{"formula": "SbAsS2I2", "sg": "P2_1/m", "case": "4/4 superlattice", "xc": "vdW-DF-cx", "E_form [eV per atom]": -0.66}